## clean Ru(0001) vs. amorphous SiO$_{2}$ with 4.1 OH/nm², initial uptake of bis(diethylamino)silane with no inhibitor, under 10 Pa of precursor
transition-state theory on rev-vdW-DF2//r2SCAN+rVV10 (no better than guessing on published processes) results
remark: this method missed its lab check on sticking probabilities; first steps on ideal surfaces, not a film's selectivity; one patch of a glass that a learned potential made; the reference surface relaxed to a lower form; the slab has a lower form; this approach missed its lab check on selectivity; uptake on Ru(0001) may be too high
base-10 logarithm of the uptake rate on Ru(0001) relative to SiO$_{2}$ at 150 °C: 0.4
base-10 logarithm of the uptake rate on Ru(0001) relative to SiO$_{2}$ at 250 °C: 1.7
base-10 logarithm of the uptake rate on Ru(0001) relative to SiO$_{2}$ at 350 °C: 2.7